Computed values

We ran rVV10 on MnCl2 (C2/m) (-1.2% biaxial strain in the (001) plane) and found that its longest distance from Cl to its first shell of neighbours is 2.545 Å and its strain normal to the (001) plane is 0.941 %.